DFT results

[DFT (PBE)] FeCoB (space group Ima2, No. 46), (0 1 0) surface plane, film thickness 7.6 Å: magnetization M = 1.11 μ_B/atom